Simulation summary

| Formula | Symmetry | System | Theory | Bulk modulus [GPa] | experiment |
|---|---|---|---|---|---|
| cubic NbOs3 | Pm-3m | - | hybrid DFT (HSE06) | 363 | - |
| monoclinic AlSCl | P2_1/m | - | PET-OMat-S+D3(BJ) (machine-learned potential) | 15 | - |
| tetragonal ordered Zn0.2Hg0.8Se0.4Te0.6 | I-4m2 | - | Stillinger-Weber (force field) | 47 | - |
| monoclinic ScBiSe3 | P2_1/m | - | SevenNet-l3i5 (machine-learned potential) | 30 | - |
| tetragonal CuNiPt6 | I4/mmm | - | MACE-MPA-0 (machine-learned potential) | 231 | - |
| triclinic BiSb3P4Te4 | P1 | - | MACE-MPA-0+D3(BJ) (machine-learned potential) | 22 | - |
| monoclinic Mo16AgAu | C2/m | - | PET-MAD-S 1.6 (machine-learned potential) | 182 | - |
| monoclinic Ca2AgBiSe4 | P2/m | - | DFT (PBEsol) | 58 | - |
| trigonal NbPtS3Se | P3m1 | - | r2SCAN+rVV10 | 46 | - |
| monoclinic C20H28I2O4 | P2_1/c | - | r2SCAN+D3(BJ) | 9 | - |
| rhombohedral W6AgSe8 | R-3 | - | DFT (PBEsol) | 75 | - |
| rhombohedral Sc4Co2NiZn | R-3m | - | SevenNet-l3i5 (machine-learned potential) | 102 | - |
| MgP2 | Cmce | - | SevenNet-l3i5 (machine-learned potential) | 60 | - |
| tetragonal TiNi6Ge | P4/mmm | - | DFT (r2SCAN) | 214 | - |
| hexagonal Fe2Zn3Ge | P6_3/mmc | - | SevenNet-l3i5 (machine-learned potential) | 143 | - |
| tetragonal Pd2CuSn | P4/mmm | - | rev-vdW-DF2 | 138 | - |
| Co2Pd2Ni3 | C2/m | - | PET-OMat-S (machine-learned potential) | 170 | - |
| NaCl-type zinc telluride | - | - | BEEF-vdW | 47 | ZnTe (cubic ZnS type, F-43m): bulk modulus 51 GPa (mean cation polyhedral modulus, equals crystal's by symmetry) |
| orthorhombic B3P2As | Pmm2 | - | DFT (PBEsol) | 160 | - |
| monoclinic Ge8H19AlCl2N2 | P2_1 | - | rVV10 | 8 | - |
| orthorhombic BaAuSn | Pmmm | - | DFT (PBEsol) | 45 | - |
| cubic Ta3Ag | Pm-3n | - | DFT (PBEsol) | 200 | - |
| tetragonal CuAl3As2S2 | P-4m2 | cell parameters taken from CuAl3As2Se2 | PET-OMat-S (machine-learned potential) | 48 | - |
| La2Co2PbGe3Si2 | Iba2 | - | MACE-MPA-0 (machine-learned potential) | 89 | - |
| cubic MgNbCu2 | Fm-3m | - | DFT (PBEsol) | 135 | - |
| cubic TiBi | P2_13 | cell parameters taken from ZrBi | DFT (PBEsol) | 52 | - |
| tetragonal VMoPd8 | P4/m | cell parameters taken from VMoNi8 | DFT (PBEsol) | 733 | - |
| orthorhombic VCu2 | Immm | - | DFT (PBEsol) | 184 | - |
| cubic TiRhCoTl | F-43m | - | SevenNet-0 (machine-learned potential) | 158 | - |
| TaCoNi2 | P4/mmm | - | DFT (PBEsol) | 255 | - |
| tetragonal ordered In0.5Ga0.5As0.5Sb0.5 | P4/mmm | - | DFT (r2SCAN) | 65 | - |
| Ca3ScAu4 | P4/mmm | - | PET-MAD-S 1.6 (machine-learned potential) | 59 | - |